compound; space group; case; functional; result
AgLu2AsSe2; I-4m2; -; optB88-vdW; minimum optical phonon frequency ω_min at the Γ point (imaginary modes negative) 28.25 cm⁻¹
BeZn4Te5; I-4m2; -; PET-MAD-S 1.6 (machine-learned potential); "minimum optical phonon frequency ω_min at the Γ point (imaginary modes negative) 45.90 cm⁻¹; lattice thermal conductivity at 300 K, averaged over x, y and z 17.73 W m-1 K-1; basal-plane (⊥ c) lattice thermal conductivity at T = 300 K 19.86 W m-1 K-1; mean phonon thermal conductivity κ_ph at 300 K, excluding phonon-isotope scattering 18.49 W m-1 K-1"
hexagonal PtSn; -; +1.6% biaxial strain in the (11-20) plane; WC; minimum optical phonon frequency ω_min at the Γ point (imaginary modes negative) 75.43 cm⁻¹
TlNaCdSnS4; I-4; -; PET-OMAD-S (machine-learned potential); minimum optical phonon frequency ω_min at the Γ point (imaginary modes negative) 35.44 cm⁻¹